{"formula": "N2NbTa", "sg": "P3m1", "case": "at a pressure of 20 GPa", "xc": "r2SCAN", "density of states within about 0.4 eV of the Fermi energy [states/eV per atom]": 0.256}
{"formula": "TiMoS3Se", "sg": "P3m1", "xc": "optB88-vdW", "density of states within about 0.4 eV of the Fermi energy [states/eV per atom]": 0.278}
{"formula": "NbInBi", "sg": "Cc", "xc": "LDA", "density of states within about 0.4 eV of the Fermi energy [states/eV per atom]": 0.617}
{"formula": "AgAlTe2O8", "sg": "P2/c", "xc": "r2SCAN+rVV10", "density of states within about 0.4 eV of the Fermi energy [states/eV per atom]": 0.164}